Computed values

CH₃C(CH₃)NCH* → CH₃C(CH₃)N* + CH* on Al-terminated NiAl(100) / rev-vdW-DF2 (remark: a structure isn't fully relaxed) / C-N distance in the transition state (breaking bond) 1.85 Å / magnitude of the transition state's imaginary frequency (rigid slab) 379 cm-1 / net Bader charge on the adsorbate in the transition state -2.29 e / zero-point correction to the forward barrier -0.13 eV